PBE+U predicts that LiNiHfO4 (No. 63) has a volume of 11.3 Å³ per atom.
SevenNet-l3i5 (machine-learned potential) gives YScInN3 (P3m1) (remark: without LO-TO splitting) a top optical phonon of 591 cm⁻¹.
PBE gives CdHgS2 (No. 160) ((0001) biaxial strain, ε = +1.2%) a volume of 26.9 Å³ per atom.
r2SCAN gives MnP-type PdGe (Pnma) (remark: doubtful: it includes the strain energy of another functional's geometry) an energy of formation of -0.42 eV per atom.
PBEsol gives a two-dimensional structure of Sb4S3Te3 a mean distance to the nearest neighbour of 2.751 Å, a height between the outermost atoms of 7.678 Å, a lattice constant a of 4.037 Å, a lattice constant b of 6.889 Å and a mean distance from the Sb site to its 6 nearest neighbours of 2.911 Å.
PBE gives germanium(IV) nitride (Ge3N4) (No. 220) a mean electron mass of 0.19 electron masses.
PBEsol gives CuRh2O4 (No. 227) (+1.5% uniaxial strain parallel to [110]) a density of 7.258 g/cm³, a mean distance to the nearest neighbour of 2.008 Å, a shortest distance from Rh to its first shell of neighbours of 2.031 Å and a longest distance from Rh to its first shell of neighbours of 2.033 Å.
PBE gives SiPb (No. 119) a density of states within about 0.2 eV of the Fermi level of 0.488 states/eV per atom and a mean Fermi velocity of 11.65 10⁵ m/s.